Computed values

We ran PET-OMat-S (machine-learned potential) on Zn5Pd2Ba [Immm, no. 71] (remark: without LO-TO splitting) and found that its highest optical phonon frequency at Γ is 235 cm-1.